Calculated properties

compound & space group & case & method & ionization energy [eV] \\
\hline
monoclinic Mg3Ta2O8(010) slab & C2/c & - & r²SCAN & 6.8 \\
Bi2SeS2 & Pnma & (100) surface & r²SCAN & 5.7 \\
stannite Ag2CdGeSe4(001) slab & I-42m & - & r²SCAN & 5.2 \\
BaAgScTe3 & Cmcm & (130) surface & r²SCAN & 4.3 \\
Cs2NiO2 & I4/mmm & (001) surface & r²SCAN+U+rVV10 & 3.5 \\
Sr3(BO3)2 & R-3c & (0001) surface & r²SCAN+rVV10 & 4.8 \\
Y2NiRuO6 & P21/c & (11-3) surface & r²SCAN & 4.6 \\
tetragonal CuAlGeTe4(100) slab & I-4 & - & r²SCAN+rVV10 & 4.7 \\
orthorhombic AgMg2InS4(110) slab & Pmn2_1 & - & r²SCAN & 6.1 \\
orthorhombic MgHg2Se3(010) slab & Imm2 & - & r²SCAN+rVV10 & 6.0 \\
monoclinic Sr5Ti2N6(11-1) slab & C2/c & - & r²SCAN & 2.4 \\
AgCdGaTe3 & I-42d & (110) surface & r²SCAN & 5.4 \\